First-principles data

| compound | space group | functional | formation energy [eV/atom] |
|---|---|---|---|
| Hg3SiF6 | #148 | optB86b-vdW | -2.15 |
| Pt4ScCsP2 | #123 | r2SCAN+rVV10 | -0.80 |
| K2PtSe2 | Immm | r²SCAN | -1.08 |
| Cu2MgSc | #225 | GGA-PBEsol | -0.20 |